Relaxed structures from a DFT study of an ordered monolayer of the carboxylic acid C7H6O2 (R-COOH → RCOO* + ½ H2, R = phenyl) on bare Nb(110)

They can include metastable forms, forms that only their symmetry keeps from distorting, and reference structures, such as a clean host or a free molecule. Many lattices were held, and may come from another functional. Learned potentials proposed many of the starting structures, and made any amorphous part.

A slab (14 C, 10 H, 20 Nb and 4 O atoms), relaxed in rev-vdW-DF2 with the first 10 atoms held:
48
Lattice="-6.6563 2.6895 0 -0.9509 -5.3791 0 0 0 30" pbc="T T F"
Nb -2.853 -4.034 1
Nb -6.656 -1.345 1
Nb -3.804 -1.345 1
Nb -0.951 -1.345 1
Nb -4.755 1.345 1
Nb -4.755 -2.69 3.329
Nb -1.902 -2.69 3.329
Nb -5.705 0 3.329
Nb -2.853 0 3.329
Nb 0 0 3.329
Nb -0.968 -1.361 5.645
Nb -4.735 1.309 5.62
Nb -2.832 -4.013 5.652
Nb -6.667 -1.329 5.671
Nb -3.805 -1.345 5.698
Nb -6.592 2.582 7.827
Nb -4.851 -2.699 7.867
Nb -5.687 -0.021 8.02
Nb -2.051 -2.614 8.098
Nb -2.753 0.095 8.054
O -2.047 -4.512 9.36
O -3.73 -2.468 9.61
O -7.133 -0.206 9.553
O -4.225 -0.198 9.568
C -7.335 -1.578 9.766
C -3.376 -1.199 9.993
C -6.935 -2.027 11.12
H -0.401 -1.212 11.076
C -2.948 -1.07 11.403
H -5.72 -0.279 11.46
H -3.42 1.04 11.537
H -2.443 -3.163 11.599
C -6.432 2.145 11.667
C -6.098 -1.205 11.887
C -2.539 -2.208 12.115
C -3.073 0.155 12.077
C -6.098 1.81 12.977
C -5.765 -1.551 13.194
C -2.82 0.224 13.445
H -6.469 0.88 13.398
C -2.283 -2.127 13.481
C -6.256 -2.727 13.754
H -5.111 -0.897 13.772
H -1.952 -3.022 14.015
H -2.957 1.174 13.961
C -2.429 -0.913 14.155
H -6.01 -2.996 14.785
H -2.229 -0.851 15.228

A slab (14 C, 10 H, 20 Nb and 4 O atoms), relaxed in rev-vdW-DF2 with the first 10 atoms held:
48
Lattice="-6.6563 2.6895 0 -0.9509 -5.3791 0 0 0 30" pbc="T T F"
Nb -2.853 -4.034 1
Nb -6.656 -1.345 1
Nb -3.804 -1.345 1
Nb -0.951 -1.345 1
Nb -4.755 1.345 1
Nb -4.755 -2.69 3.329
Nb -1.902 -2.69 3.329
Nb -5.705 0 3.329
Nb -2.853 0 3.329
Nb 0 0 3.329
Nb -2.868 -4.066 5.629
Nb -3.786 -1.344 5.642
Nb -4.79 1.299 5.623
Nb -6.663 -1.361 5.664
Nb -0.95 -1.342 5.656
Nb -1.894 -2.771 7.914
Nb -4.796 -2.745 7.913
Nb -5.689 -0.029 8.011
Nb -2.881 -0.032 8.048
Nb -6.67 2.542 8.02
O -1.461 -1.04 9.316
O -3.322 -3.336 9.389
O -4.214 -1.133 9.374
O -7.122 -0.433 9.525
C -6.95 0.929 9.852
C -4.234 -2.419 10.004
H -6.805 -2.325 11.162
C -6.899 1.181 11.322
C -4.244 -2.461 11.461
H -2.734 0.823 11.56
H -4.741 -0.369 11.698
H -1.372 -3.286 11.774
C -6.338 2.347 11.84
C -3.938 -3.66 12.133
C -0.898 -2.397 12.185
C -4.509 -1.303 12.211
C -7.351 -2.778 13.209
C -3.923 -3.697 13.523
C -0.957 -2.138 13.552
H -6.894 -1.877 13.607
C -4.486 -1.351 13.603
H -2.711 0.749 14.026
C -0.369 -0.986 14.071
H -1.477 -2.834 14.211
H -4.712 -0.444 14.169
C -4.202 -2.546 14.266
H -0.404 -0.782 15.145
H -4.189 -2.579 15.359

A slab (14 C, 10 H, 20 Nb and 4 O atoms), relaxed in rev-vdW-DF2 with the first 10 atoms held:
48
Lattice="-6.6563 2.6895 0 -0.9509 -5.3791 0 0 0 30" pbc="T T F"
Nb -2.853 -4.034 1
Nb -6.656 -1.345 1
Nb -3.804 -1.345 1
Nb -0.951 -1.345 1
Nb -4.755 1.345 1
Nb -4.755 -2.69 3.329
Nb -1.902 -2.69 3.329
Nb -5.705 0 3.329
Nb -2.853 0 3.329
Nb 0 0 3.329
Nb -2.845 -4.011 5.648
Nb -6.637 -1.329 5.633
Nb -4.758 1.31 5.626
Nb -3.813 -1.362 5.658
Nb -0.955 -1.344 5.675
Nb -7.486 -2.731 7.88
Nb -2.906 0.065 7.913
Nb -4.806 -2.68 7.995
Nb -1.875 -2.732 7.994
Nb -5.69 -0.021 8.108
O -2.306 -4.486 9.249
O -2.142 -1.227 9.491
C -1.02 -0.429 9.799
O -4.58 -2.465 10.066
O -5.104 -0.286 10.119
C -4.711 -1.365 10.721
H -7.214 -1.225 11.144
C -0.711 -0.387 11.243
H -1.783 -2.206 11.669
C -0.94 -4.702 11.797
C -1.208 -1.385 12.093
H -3.921 -3.44 12.232
C -4.459 -1.348 12.164
H -4.955 0.742 12.385
C -4.09 -2.535 12.82
C -4.647 -0.17 12.902
C -7.399 -1.941 13.174
C -1.007 -1.305 13.469
H -6.835 -1.111 13.592
C -0.304 -0.235 14.018
H -1.421 -2.076 14.117
C -3.938 -2.545 14.202
C -4.504 -0.192 14.288
H -3.635 -3.468 14.702
C -4.157 -1.378 14.941
H -4.691 0.718 14.86
H -0.149 -0.166 15.098
H -4.049 -1.391 16.029

A slab (14 C, 10 H, 20 Nb and 4 O atoms), relaxed in rev-vdW-DF2 with the first 10 atoms held:
48
Lattice="-6.6563 2.6895 0 -0.9509 -5.3791 0 0 0 30" pbc="T T F"
Nb -2.853 -4.034 1
Nb -6.656 -1.345 1
Nb -3.804 -1.345 1
Nb -0.951 -1.345 1
Nb -4.755 1.345 1
Nb -4.755 -2.69 3.329
Nb -1.902 -2.69 3.329
Nb -5.705 0 3.329
Nb -2.853 0 3.329
Nb 0 0 3.329
Nb -3.825 -1.307 5.619
Nb -0.935 -1.327 5.645
Nb -2.843 -4.048 5.67
Nb -6.679 -1.365 5.653
Nb -4.755 1.347 5.698
Nb -1.968 -2.579 7.826
Nb -4.66 -2.677 7.866
Nb -2.873 0.025 8.019
Nb -5.807 -0.093 8.053
Nb -6.509 2.616 8.099
O -0.811 -3.552 9.361
O -5.783 -2.905 9.609
O -4.336 0.204 9.567
O -1.429 0.208 9.553
C -2.178 -3.798 9.766
C -5.19 1.205 9.989
C -2.581 -3.349 11.119
H -1.508 -1.474 11.078
C -5.619 1.075 11.398
H -5.149 -1.035 11.533
H -2.845 0.282 11.457
H -7.074 -2.211 11.596
C -2.135 -2.142 11.668
C -3.419 -4.171 11.884
C -5.496 -0.15 12.072
C -6.03 2.212 12.111
C -2.472 -1.807 12.977
C -3.756 -3.825 13.19
H -2.101 -0.877 13.399
C -5.749 -0.219 13.441
C -6.287 2.131 13.476
C -3.267 -2.65 13.752
H -3.46 0.899 13.766
H -0.913 -5.043 14.011
H -5.613 -1.17 13.957
C -6.142 0.917 14.15
H -3.514 -2.381 14.782
H -6.343 0.854 15.223

A slab (14 C, 10 H, 20 Nb and 4 O atoms), relaxed in rev-vdW-DF2 with the first 10 atoms held:
48
Lattice="2.8527 8.0686 0 -3.8036 2.6895 0 0 0 30" pbc="T T F"
Nb -1.902 1.345 1
Nb -2.853 4.034 1
Nb 0 4.034 1
Nb -0.951 6.724 1
Nb 1.902 6.724 1
Nb 0 0 3.329
Nb -0.951 2.69 3.329
Nb -1.902 5.379 3.329
Nb 0.951 5.379 3.329
Nb 0 8.069 3.329
Nb -2.868 3.986 5.588
Nb 0.009 3.994 5.606
Nb -0.967 6.714 5.633
Nb 1.868 6.724 5.674
Nb 0.918 9.4 5.673
Nb -1.944 5.274 7.852
Nb 0.848 5.304 7.93
Nb -0.029 0.024 7.976
Nb -0.986 2.583 8.01
Nb -0.156 7.98 8.084
O -2.434 1.749 9.391
O 0.861 3.769 9.391
O -0.666 6.222 9.353
O 1.503 7.826 9.569
C -1.221 1.113 9.832
C -1.729 7.099 9.781
H -1.641 3.446 11.147
C -0.845 1.441 11.227
C -1.699 7.498 11.212
H -0.036 4.932 11.395
H 0.444 7.478 11.368
H -1.006 10.23 11.646
C -1.165 2.686 11.772
C 0.913 5.016 11.917
C -0.487 7.669 11.891
C -0.281 0.458 12.054
C -0.952 2.935 13.124
C -0.466 8.008 13.24
C 0.941 5.329 13.275
C -0.063 0.722 13.403
H -1.263 3.892 13.54
H 0.494 8.125 13.742
H 0.005 5.489 13.808
C -0.393 1.963 13.948
C -1.655 8.168 13.947
H -3.447 2.627 14.034
H -0.233 2.164 15.011
H -1.641 8.421 15.011

A slab (14 C, 10 H, 24 Nb and 4 O atoms), relaxed in rev-vdW-DF2 with the first 12 atoms held:
52
Lattice="5.7054 8.0686 0 -3.8036 2.6895 0 0 0 30" pbc="T T F"
Nb -1.902 1.345 1
Nb 0.951 1.345 1
Nb 0 4.034 1
Nb 2.853 4.034 1
Nb 1.902 6.724 1
Nb 4.755 6.724 1
Nb 0 0 3.329
Nb -0.951 2.69 3.329
Nb 1.902 2.689 3.329
Nb 0.951 5.379 3.329
Nb 3.804 5.379 3.329
Nb 2.853 8.069 3.329
Nb 0.935 1.33 5.647
Nb -0.01 4.005 5.62
Nb -0.949 6.708 5.65
Nb 1.887 6.714 5.648
Nb 0.934 9.388 5.627
Nb 3.799 9.398 5.656
Nb 0.896 5.315 7.89
Nb 5.642 8.01 7.905
Nb 1.807 2.625 7.997
Nb -0.975 2.676 7.961
Nb 3.768 5.359 7.965
Nb 2.736 8.003 8.002
O -2.41 3.611 9.329
O 2.338 6.333 9.35
O -0.859 1.214 9.498
O 0.058 6.55 9.483
C 0.38 1.866 9.757
C 1.271 7.197 9.795
H 0.239 4.395 10.797
H 3.52 8.081 11.073
C 0.545 2.29 11.18
C 1.393 7.648 11.203
C 0.437 3.633 11.558
H 3.107 4.625 11.651
C 2.63 8.083 11.709
H -2.933 2.95 11.859
C 0.267 7.65 12.041
C 0.78 1.31 12.157
C 0.566 3.999 12.899
C 2.735 8.513 13.03
H 0.477 5.052 13.181
C 0.381 8.076 13.364
H 3.706 8.842 13.409
C 0.907 1.676 13.495
C 0.803 3.021 13.868
C 1.611 8.509 13.864
H 3.298 5.387 14.004
H -2.703 3.599 14.249
H 0.907 3.307 14.918
H 1.695 8.848 14.9

A slab (14 C, 10 H, 24 Nb and 4 O atoms), relaxed in rev-vdW-DF2 with the first 12 atoms held:
52
Lattice="5.7054 8.0686 0 -3.8036 2.6895 0 0 0 30" pbc="T T F"
Nb -1.902 1.345 1
Nb 0.951 1.345 1
Nb 0 4.034 1
Nb 2.853 4.034 1
Nb 1.902 6.724 1
Nb 4.755 6.724 1
Nb 0 0 3.329
Nb -0.951 2.69 3.329
Nb 1.902 2.689 3.329
Nb 0.951 5.379 3.329
Nb 3.804 5.379 3.329
Nb 2.853 8.069 3.329
Nb 0.902 1.349 5.549
Nb -0.045 4.041 5.612
Nb -0.938 6.724 5.636
Nb 1.959 6.72 5.704
Nb 0.975 9.387 5.711
Nb 3.79 9.392 5.663
Nb 1.777 2.65 7.811
Nb -3.759 2.743 7.896
Nb 0.956 5.3 7.919
Nb -0.955 2.768 7.989
Nb -0.03 7.867 8.057
Nb 2.97 8.019 8.09
O -0.576 4.691 9.29
O 2.312 4.137 9.36
O 2.045 9.449 9.508
O 3.517 6.684 9.659
C -0.356 6.042 9.771
C 4.67 7.425 9.864
H -2.653 3.276 10.929
C -0.057 6.077 11.227
C 4.756 8.153 11.157
H 0.339 3.949 11.384
H 3.378 5.507 11.417
C 0.264 0.669 11.565
H 2.686 7.803 11.692
C 0.293 4.903 11.914
C -0.115 7.289 11.933
C 3.636 8.246 12
C 0.356 1.324 12.79
H -2.488 4.443 13.093
C 3.737 8.897 13.229
C 0.585 4.952 13.277
C 0.192 7.332 13.291
C -0.761 1.404 13.629
H 0.862 4.033 13.798
H 3.94 5.599 13.818
H 2.855 8.964 13.872
C 0.547 6.164 13.97
H -0.69 1.917 14.592
H 0.792 6.196 15.035

A slab (14 C, 10 H, 24 Nb and 4 O atoms), relaxed in rev-vdW-DF2 with the first 12 atoms held:
52
Lattice="0 8.0686 0 -5.7054 0 0 0 0 30" pbc="T T F"
Nb -4.755 1.345 1
Nb -1.902 1.345 1
Nb -2.853 4.034 1
Nb 0 4.034 1
Nb -3.804 6.724 1
Nb -0.951 6.724 1
Nb -2.853 0 3.329
Nb 0 0 3.329
Nb -3.804 2.689 3.329
Nb -0.951 2.689 3.329
Nb -4.755 5.379 3.329
Nb -1.902 5.379 3.329
Nb -2.885 4.027 5.612
Nb -0.028 4.028 5.558
Nb -4.722 1.367 5.69
Nb -1.877 1.353 5.666
Nb -3.782 6.725 5.676
Nb -0.948 6.739 5.654
Nb -1 2.834 7.886
Nb -4.801 5.287 7.863
Nb -2.016 5.376 7.931
Nb -5.561 0.03 8.033
Nb -3.871 2.676 8.024
Nb -2.574 0.092 8.084
O -5.581 1.721 9.382
O -2.222 1.801 9.411
O -4.796 6.681 9.491
O -2.465 6.577 9.601
C -1.056 1.039 9.829
C -3.676 5.911 9.792
H -1.816 4.249 10.868
C -3.768 5.17 11.081
C -1.031 0.722 11.279
H -3.057 8.022 11.357
C -2.699 4.364 11.506
H -4.741 1.51 11.573
H -0.02 5.945 11.586
C -2.139 0.136 11.913
C -4.895 5.311 11.907
C -5.591 1.006 12.039
C -2.751 3.713 12.737
H -1.917 3.078 13.047
C -4.935 4.669 13.146
C -2.076 7.846 13.258
C -5.548 0.679 13.394
C -3.867 3.872 13.565
H -2.933 7.348 13.718
H -0.105 4.8 13.786
C -0.925 0.044 14.004
H -4.655 0.925 13.973
H -3.905 3.37 14.535
H -0.876 7.833 15.059

A slab (24 Nb atoms), relaxed in rev-vdW-DF2 with the first 12 atoms held:
24
Lattice="0 8.0686 0 -5.7054 0 0 0 0 30" pbc="T T F"
Nb -4.754 1.345 1
Nb -1.902 1.345 1
Nb -2.853 4.034 1
Nb 0 4.034 1
Nb -3.804 6.724 1
Nb -0.951 6.724 1
Nb -2.853 0 3.329
Nb 0 0 3.329
Nb -3.804 2.689 3.329
Nb -0.951 2.689 3.329
Nb -4.754 5.379 3.329
Nb -1.902 5.379 3.329
Nb -4.754 1.345 5.655
Nb -1.902 1.345 5.656
Nb -2.852 4.034 5.654
Nb 0 4.035 5.656
Nb -3.804 6.724 5.655
Nb -0.951 6.724 5.654
Nb -5.704 -0.001 7.866
Nb -2.852 -0.001 7.868
Nb -3.804 2.69 7.866
Nb -0.951 2.69 7.868
Nb -4.755 5.38 7.868
Nb -1.902 5.38 7.867

A slab (14 C, 10 H, 24 Nb and 4 O atoms), relaxed in rev-vdW-DF2 with the first 12 atoms held:
52
Lattice="5.7054 8.0686 0 -3.8036 2.6895 0 0 0 30" pbc="T T F"
Nb -1.902 1.345 1
Nb 0.951 1.345 1
Nb 0 4.034 1
Nb 2.853 4.034 1
Nb 1.902 6.724 1
Nb 4.755 6.724 1
Nb 0 0 3.329
Nb -0.951 2.69 3.329
Nb 1.902 2.689 3.329
Nb 0.951 5.379 3.329
Nb 3.804 5.379 3.329
Nb 2.853 8.069 3.329
Nb -0.014 4.023 5.65
Nb -0.965 6.697 5.623
Nb 4.739 6.714 5.649
Nb 3.79 9.388 5.624
Nb -2.854 4.02 5.654
Nb 1.9 6.709 5.652
Nb -1.008 2.627 7.898
Nb 3.745 5.316 7.894
Nb 1.876 2.674 7.963
Nb 0.845 5.316 8.002
Nb 5.597 8.005 8.001
Nb 2.825 8.053 7.961
O 0.451 3.641 9.347
O 1.397 9.019 9.344
O -1.823 3.876 9.484
O 2.927 6.564 9.481
C -0.604 4.513 9.795
C 4.145 7.202 9.792
H -3.078 2.443 11.159
C -0.48 4.946 11.209
H 1.68 5.136 11.166
C 4.27 7.633 11.206
H 1.197 2.166 11.573
H 2.144 7.546 11.573
C 0.774 5.228 11.77
C 5.526 7.915 11.765
C -1.627 5.055 12.008
C 3.125 7.744 12.007
C -0.077 0.208 13.106
C 0.874 5.589 13.112
C 3.237 8.103 13.349
C -1.518 5.413 13.351
H -2.894 3.083 13.532
H 1.86 5.776 13.54
C -0.268 5.681 13.91
C 4.488 8.37 13.906
H 1.38 2.807 13.957
H 2.333 8.188 13.957
H -0.182 5.96 14.963
H 4.576 8.649 14.959

A slab (24 Nb atoms), relaxed in rev-vdW-DF2 with the first 12 atoms held:
24
Lattice="5.7054 8.0686 0 -3.8036 2.6895 0 0 0 30" pbc="T T F"
Nb -1.902 1.345 1
Nb 0.951 1.345 1
Nb 0 4.034 1
Nb 2.853 4.034 1
Nb 1.902 6.724 1
Nb 4.755 6.724 1
Nb 0 0 3.329
Nb -0.951 2.69 3.329
Nb 1.902 2.689 3.329
Nb 0.951 5.379 3.329
Nb 3.804 5.379 3.329
Nb 2.853 8.069 3.329
Nb -1.898 1.349 5.659
Nb -2.85 4.036 5.658
Nb 0.004 4.038 5.658
Nb -0.947 6.728 5.659
Nb 1.904 6.726 5.659
Nb 0.955 9.418 5.658
Nb -3.794 2.696 7.88
Nb -0.941 2.698 7.88
Nb -1.892 5.384 7.88
Nb 0.96 5.386 7.879
Nb 0.009 8.078 7.88
Nb 2.862 8.075 7.88

A slab (14 C, 10 H, 28 Nb and 4 O atoms), relaxed in rev-vdW-DF2 with the first 14 atoms held:
56
Lattice="-9.509 2.6895 0 -0.9509 -5.3791 0 0 0 30" pbc="T T F"
Nb -2.853 -4.034 1
Nb -9.509 -1.345 1
Nb -6.656 -1.345 1
Nb -3.804 -1.345 1
Nb -0.951 -1.345 1
Nb -7.607 1.345 1
Nb -4.754 1.345 1
Nb -7.607 -2.69 3.329
Nb -4.755 -2.69 3.329
Nb -1.902 -2.69 3.329
Nb -8.558 0 3.329
Nb -5.705 0 3.329
Nb -2.853 0 3.329
Nb 0 0 3.329
Nb -0.96 -1.359 5.642
Nb -7.63 1.342 5.63
Nb -4.758 1.331 5.616
Nb -2.843 -4.052 5.668
Nb -9.54 -1.361 5.665
Nb -6.676 -1.352 5.678
Nb -3.808 -1.36 5.666
Nb -4.832 -2.76 7.914
Nb -7.658 -2.749 7.896
Nb -5.704 0.033 7.922
Nb -1.897 -2.729 8.01
Nb -2.956 -0.094 7.969
Nb -8.608 0.035 7.968
Nb -0.036 -0.033 7.972
O -8.895 -1.767 9.34
O -3.392 -1.753 9.339
O -5.65 -1.411 9.48
O -1.62 -4.04 9.695
C -9.864 -0.813 9.744
C -4.411 -0.789 9.751
H -7.33 -0.428 10.605
H -3.83 -4.12 10.729
C -9.428 0.091 10.822
C -8.045 0.268 11.047
C -4.282 -0.332 11.168
H -1.909 -1.918 11.35
C -0.838 -1.783 11.514
C -3.45 0.743 11.509
H -5.662 -1.818 11.911
C -7.593 1.29 11.889
H -6.519 1.426 12.036
C -5.007 -0.985 12.178
C -0.373 -0.794 12.373
C -8.507 2.112 12.544
C -4.291 -4.224 12.838
H -1.092 -0.168 12.904
H -3.638 -3.384 13.09
H -9.107 -2.463 13.196
C -4.904 -0.565 13.503
C -4.071 0.507 13.837
H -5.484 -1.072 14.278
H -3.994 0.84 14.875

A slab (14 C, 10 H, 28 Nb and 4 O atoms), relaxed in rev-vdW-DF2 with the first 14 atoms held:
56
Lattice="-9.509 2.6895 0 -0.9509 -5.3791 0 0 0 30" pbc="T T F"
Nb -2.853 -4.034 1
Nb -9.509 -1.345 1
Nb -6.656 -1.345 1
Nb -3.804 -1.345 1
Nb -0.951 -1.345 1
Nb -7.607 1.345 1
Nb -4.754 1.345 1
Nb -7.607 -2.69 3.329
Nb -4.755 -2.69 3.329
Nb -1.902 -2.69 3.329
Nb -8.558 0 3.329
Nb -5.705 0 3.329
Nb -2.853 0 3.329
Nb 0 0 3.329
Nb -5.69 -4.016 5.615
Nb -2.854 -4.033 5.641
Nb -7.619 1.299 5.601
Nb -6.65 -1.358 5.663
Nb -9.512 -1.342 5.664
Nb -3.803 -1.345 5.684
Nb -0.97 -1.342 5.67
Nb -7.669 -2.778 7.89
Nb -0.066 -0.059 7.938
Nb -5.62 0.06 7.911
Nb -4.906 -2.679 8.038
Nb -1.944 -2.721 7.965
Nb -8.458 -0.024 7.981
Nb -2.824 0.057 7.977
O -0.435 -1.805 9.307
O -7.749 -1.447 9.541
O -2.63 -1.267 9.597
O -5.425 -1.241 9.577
C -1.336 -0.75 9.736
C -6.517 -2.047 9.832
H -7.2 1.325 10.631
H -3.054 -3.707 10.65
C -0.962 -0.124 11.036
C -6.443 -2.822 11.103
C -2.388 -4.221 11.352
C -6.415 1.534 11.365
H -9.265 0.904 11.705
H -4.7 -1.774 11.831
C -9.622 1.908 11.939
C -5.424 -2.567 12.035
C -2.002 -3.595 12.533
C -6.321 0.768 12.521
H -2.356 -2.584 12.748
H -7.033 -0.045 12.694
C -9.239 2.538 13.125
C -5.345 -3.326 13.205
C -1.139 -4.245 13.42
C -5.307 1.026 13.45
H -8.56 2.028 13.811
H -4.55 -3.124 13.926
H -0.818 -3.745 14.338
H -5.223 0.42 14.355

A slab (14 C, 10 H, 28 Nb and 4 O atoms), relaxed in rev-vdW-DF2 with the first 14 atoms held:
56
Lattice="-9.509 2.6895 0 -0.9509 -5.3791 0 0 0 30" pbc="T T F"
Nb -2.853 -4.034 1
Nb -9.509 -1.345 1
Nb -6.656 -1.345 1
Nb -3.804 -1.345 1
Nb -0.951 -1.345 1
Nb -7.607 1.345 1
Nb -4.754 1.345 1
Nb -7.607 -2.69 3.329
Nb -4.755 -2.69 3.329
Nb -1.902 -2.69 3.329
Nb -8.558 0 3.329
Nb -5.705 0 3.329
Nb -2.853 0 3.329
Nb 0 0 3.329
Nb -3.838 -1.367 5.641
Nb -0.969 -1.37 5.614
Nb -7.6 1.335 5.629
Nb -2.899 -4.063 5.662
Nb -9.52 -1.378 5.671
Nb -6.667 -1.354 5.679
Nb -4.762 1.341 5.674
Nb -1.987 -2.761 7.941
Nb -2.89 -0.108 7.936
Nb -0.088 -0.137 7.871
Nb -8.583 0.007 7.906
Nb -7.696 -2.716 7.966
Nb -4.758 -2.719 8.047
Nb -5.79 -0.037 7.988
O -2.246 -4.451 9.296
O -6.222 -1.694 9.404
O -4.519 -4.194 9.583
O -8.475 -1.281 9.569
C -7.207 -0.705 9.737
C -3.272 -3.599 9.812
H -8.813 1.224 10.746
H -0.842 -3.293 11.013
C -6.992 0.064 10.99
C -3.001 -3.178 11.207
C -7.931 1.042 11.371
H -5.107 -0.862 11.487
H -5.088 -3.069 11.732
C -1.681 -3.054 11.672
C -5.859 -0.135 11.789
C -4.065 -2.933 12.084
C -7.743 1.792 12.528
H -9.429 -2.824 12.798
C -1.438 -2.661 12.987
C -5.691 0.596 12.966
H -9.916 0.125 13.336
C -6.626 1.563 13.339
C -3.815 -2.543 13.399
H -4.806 0.416 13.58
C -2.503 -2.396 13.854
H -4.655 -2.355 14.073
H -7.435 -3.234 14.253
H -2.309 -2.086 14.883

A slab (14 C, 10 H, 28 Nb and 4 O atoms), relaxed in rev-vdW-DF2 with the first 14 atoms held:
56
Lattice="0 8.0686 0 -6.6563 2.6895 0 0 0 30" pbc="T T F"
Nb -1.902 1.345 1
Nb -5.705 4.034 1
Nb -2.853 4.034 1
Nb 0 4.034 1
Nb -3.804 6.724 1
Nb -0.951 6.724 1
Nb -4.755 9.413 1
Nb 0 0 3.329
Nb -3.804 2.689 3.329
Nb -0.951 2.689 3.329
Nb -4.755 5.379 3.329
Nb -1.902 5.379 3.329
Nb -5.705 8.069 3.329
Nb -2.853 8.069 3.329
Nb -5.71 4.031 5.598
Nb -2.842 4.023 5.638
Nb -4.75 9.399 5.631
Nb -1.89 1.347 5.69
Nb -0.025 4.055 5.652
Nb -3.787 6.738 5.659
Nb -0.957 6.743 5.671
Nb -4.792 5.283 7.802
Nb -3.799 2.704 7.951
Nb -1.015 2.835 8.023
Nb -5.684 8.065 7.968
Nb -2.864 8.08 8.043
Nb -6.631 10.746 8.024
Nb -1.915 5.443 8.095
O -6.022 6.317 9.361
O -0.362 6.337 9.363
O -4.272 7.714 9.747
O -1.496 8.277 9.687
C -4.719 6.452 9.776
C -4.704 3.991 9.949
C -2.517 2.849 10.129
C -4.005 5.274 10.072
C -0.499 7.484 10.143
C -3.954 2.772 10.182
H -5.741 4.003 10.288
C -1.869 4.126 10.31
C -2.603 5.329 10.359
H -1.991 1.963 10.475
H -4.422 1.907 10.648
H -0.87 4.131 10.739
H -2.221 6.194 10.899
C -0.131 7.465 11.547
H -5.865 8.196 11.476
H -0.967 1.357 11.979
C -6.104 9.052 12.105
C -0.424 0.499 12.379
C -5.719 9.063 13.442
C -0.031 0.499 13.714
H -5.189 8.2 13.853
H -0.265 1.363 14.341
C -6.001 10.165 14.254
H -5.692 10.172 15.3
